Computed values

## Ba2Rh3InSn4 [P-4m2]
r2SCAN meta-GGA results
volume-specific absorption cross-section σ_abs/V of a small sphere in H₂O (400–700 nm): 26 μm²/μm³
volume-specific absorption cross-section σ_abs/V of a small sphere in H₂O (700–1350 nm): 7.0 μm²/μm³

## Zr2TiAuO [P4/mmm, tetragonal]
r2SCAN meta-GGA results
volume-specific absorption cross-section σ_abs/V of a small sphere in H₂O (400–700 nm): 17 μm²/μm³
volume-specific absorption cross-section σ_abs/V of a small sphere in H₂O (700–1350 nm): 5.0 μm²/μm³

## Mg2TaNb3N6 [C2/m]
r2SCAN meta-GGA results
volume-specific absorption cross-section σ_abs/V of a small sphere in H₂O (400–700 nm): 25 μm²/μm³
volume-specific absorption cross-section σ_abs/V of a small sphere in H₂O (700–1350 nm): 3.9 μm²/μm³

## SrHf4S8 [R-3m, rhombohedral]
r2SCAN meta-GGA results
volume-specific absorption cross-section σ_abs/V of a small sphere in H₂O (400–700 nm): 2.9 μm²/μm³
volume-specific absorption cross-section σ_abs/V of a small sphere in H₂O (700–1350 nm): 17 μm²/μm³

## SrCaInN [Cmcm, orthorhombic]
r2SCAN meta-GGA results
volume-specific absorption cross-section σ_abs/V of a small sphere in H₂O (400–700 nm): 20 μm²/μm³
volume-specific absorption cross-section σ_abs/V of a small sphere in H₂O (700–1350 nm): 9.5 μm²/μm³

## TiV8Mo3 [P3m1, trigonal]
r2SCAN meta-GGA results
volume-specific absorption cross-section σ_abs/V of a small sphere in H₂O (400–700 nm): 9.2 μm²/μm³
volume-specific absorption cross-section σ_abs/V of a small sphere in H₂O (700–1350 nm): 2.8 μm²/μm³

## YSc5Rh6 [Cmmm, orthorhombic]
r2SCAN meta-GGA results
volume-specific absorption cross-section σ_abs/V of a small sphere in H₂O (400–700 nm): 23 μm²/μm³
volume-specific absorption cross-section σ_abs/V of a small sphere in H₂O (700–1350 nm): 5.9 μm²/μm³

## Nb3Au2 [I4/mmm]
r2SCAN meta-GGA results
volume-specific absorption cross-section σ_abs/V of a small sphere in H₂O (400–700 nm): 10 μm²/μm³
volume-specific absorption cross-section σ_abs/V of a small sphere in H₂O (700–1350 nm): 4.1 μm²/μm³

## Mg6GaBi [Amm2]
r2SCAN meta-GGA results
volume-specific absorption cross-section σ_abs/V of a small sphere in H₂O (400–700 nm): 7.9 μm²/μm³
volume-specific absorption cross-section σ_abs/V of a small sphere in H₂O (700–1350 nm): 2.3 μm²/μm³

## YbCu4Cd [F-43m]
r2SCAN meta-GGA results
volume-specific absorption cross-section σ_abs/V of a small sphere in H₂O (400–700 nm): 22 μm²/μm³
volume-specific absorption cross-section σ_abs/V of a small sphere in H₂O (700–1350 nm): 6.3 μm²/μm³

## LaAu3Zn2 [Cmcm, orthorhombic]
r2SCAN meta-GGA results
volume-specific absorption cross-section σ_abs/V of a small sphere in H₂O (400–700 nm): 21 μm²/μm³
volume-specific absorption cross-section σ_abs/V of a small sphere in H₂O (700–1350 nm): 5.0 μm²/μm³

## PtCuZn2 [Pmmn]
r2SCAN meta-GGA results
volume-specific absorption cross-section σ_abs/V of a small sphere in H₂O (400–700 nm): 26 μm²/μm³
volume-specific absorption cross-section σ_abs/V of a small sphere in H₂O (700–1350 nm): 2.3 μm²/μm³

## SrCoAl6 [P4/mmm, tetragonal]
r2SCAN meta-GGA results
volume-specific absorption cross-section σ_abs/V of a small sphere in H₂O (400–700 nm): 13 μm²/μm³
volume-specific absorption cross-section σ_abs/V of a small sphere in H₂O (700–1350 nm): 8.1 μm²/μm³

## Ta2Al3 [Fdd2, orthorhombic]
r2SCAN meta-GGA results
volume-specific absorption cross-section σ_abs/V of a small sphere in H₂O (400–700 nm): 12 μm²/μm³
volume-specific absorption cross-section σ_abs/V of a small sphere in H₂O (700–1350 nm): 5.8 μm²/μm³

## La2Au2Al3 [C2/m, monoclinic]
r2SCAN meta-GGA results
volume-specific absorption cross-section σ_abs/V of a small sphere in H₂O (400–700 nm): 19 μm²/μm³
volume-specific absorption cross-section σ_abs/V of a small sphere in H₂O (700–1350 nm): 4.9 μm²/μm³

## ScCo2Al [P4/mmm, tetragonal]
r2SCAN meta-GGA results
volume-specific absorption cross-section σ_abs/V of a small sphere in H₂O (400–700 nm): 13 μm²/μm³
volume-specific absorption cross-section σ_abs/V of a small sphere in H₂O (700–1350 nm): 5.0 μm²/μm³

## SrMgCu [P-62m, hexagonal]
r2SCAN meta-GGA results
volume-specific absorption cross-section σ_abs/V of a small sphere in H₂O (400–700 nm): 35 μm²/μm³
volume-specific absorption cross-section σ_abs/V of a small sphere in H₂O (700–1350 nm): 4.4 μm²/μm³

## NiRh2Te4 [Fd-3m, cubic]
r2SCAN meta-GGA results
volume-specific absorption cross-section σ_abs/V of a small sphere in H₂O (400–700 nm): 16 μm²/μm³
volume-specific absorption cross-section σ_abs/V of a small sphere in H₂O (700–1350 nm): 5.7 μm²/μm³

## Mg2Pt5Au [Pbam, orthorhombic]
r2SCAN meta-GGA results
volume-specific absorption cross-section σ_abs/V of a small sphere in H₂O (400–700 nm): 14 μm²/μm³
volume-specific absorption cross-section σ_abs/V of a small sphere in H₂O (700–1350 nm): 4.7 μm²/μm³

## CaPd2Ge [Cmcm]
r2SCAN meta-GGA results
volume-specific absorption cross-section σ_abs/V of a small sphere in H₂O (400–700 nm): 26 μm²/μm³
volume-specific absorption cross-section σ_abs/V of a small sphere in H₂O (700–1350 nm): 5.7 μm²/μm³

## CaMg8Zn4 [I4/mmm]
r2SCAN meta-GGA results
volume-specific absorption cross-section σ_abs/V of a small sphere in H₂O (400–700 nm): 9.2 μm²/μm³
volume-specific absorption cross-section σ_abs/V of a small sphere in H₂O (700–1350 nm): 2.4 μm²/μm³

## Ca3Pt8Ag [R3m, rhombohedral]
r2SCAN meta-GGA results
volume-specific absorption cross-section σ_abs/V of a small sphere in H₂O (400–700 nm): 19 μm²/μm³
volume-specific absorption cross-section σ_abs/V of a small sphere in H₂O (700–1350 nm): 4.6 μm²/μm³

## MnPd2Zn [I4/mmm]
r2SCAN meta-GGA results
volume-specific absorption cross-section σ_abs/V of a small sphere in H₂O (400–700 nm): 13 μm²/μm³
volume-specific absorption cross-section σ_abs/V of a small sphere in H₂O (700–1350 nm): 3.5 μm²/μm³

## Ba3Zn2Bi2Sb2 [C2/m, monoclinic]
r²SCAN+rVV10 results
volume-specific absorption cross-section σ_abs/V of a small sphere in H₂O (400–700 nm): 9.3 μm²/μm³
volume-specific absorption cross-section σ_abs/V of a small sphere in H₂O (700–1350 nm): 1.8 μm²/μm³

## CaZrZn17 [R3m]
r2SCAN meta-GGA results
volume-specific absorption cross-section σ_abs/V of a small sphere in H₂O (400–700 nm): 9.0 μm²/μm³
volume-specific absorption cross-section σ_abs/V of a small sphere in H₂O (700–1350 nm): 4.0 μm²/μm³

## LaMgPt [Pnma, orthorhombic]
r2SCAN meta-GGA results
volume-specific absorption cross-section σ_abs/V of a small sphere in H₂O (400–700 nm): 24 μm²/μm³
volume-specific absorption cross-section σ_abs/V of a small sphere in H₂O (700–1350 nm): 5.7 μm²/μm³

## ZnCo4Se8 [F-43m, cubic]
r2SCAN meta-GGA results
volume-specific absorption cross-section σ_abs/V of a small sphere in H₂O (400–700 nm): 18 μm²/μm³
volume-specific absorption cross-section σ_abs/V of a small sphere in H₂O (700–1350 nm): 6.9 μm²/μm³

## Fe3Al [P4/mmm, tetragonal]
r2SCAN meta-GGA results
volume-specific absorption cross-section σ_abs/V of a small sphere in H₂O (400–700 nm): 16 μm²/μm³
volume-specific absorption cross-section σ_abs/V of a small sphere in H₂O (700–1350 nm): 6.1 μm²/μm³

## Sr2Pd4GeAs3 [P-4m2, tetragonal]
r2SCAN meta-GGA results
volume-specific absorption cross-section σ_abs/V of a small sphere in H₂O (400–700 nm): 34 μm²/μm³
volume-specific absorption cross-section σ_abs/V of a small sphere in H₂O (700–1350 nm): 5.9 μm²/μm³

## AgGa2Al3 [C2/m, monoclinic]
r2SCAN meta-GGA results
volume-specific absorption cross-section σ_abs/V of a small sphere in H₂O (400–700 nm): 4.5 μm²/μm³
volume-specific absorption cross-section σ_abs/V of a small sphere in H₂O (700–1350 nm): 1.3 μm²/μm³

## La6AsP3S2 [C2/m, monoclinic]
r²SCAN+rVV10 results
volume-specific absorption cross-section σ_abs/V of a small sphere in H₂O (400–700 nm): 9.7 μm²/μm³
volume-specific absorption cross-section σ_abs/V of a small sphere in H₂O (700–1350 nm): 16 μm²/μm³

## Sn3AsSe2 [C2/c, monoclinic]
r²SCAN+rVV10 results
volume-specific absorption cross-section σ_abs/V of a small sphere in H₂O (400–700 nm): 8.6 μm²/μm³
volume-specific absorption cross-section σ_abs/V of a small sphere in H₂O (700–1350 nm): 3.9 μm²/μm³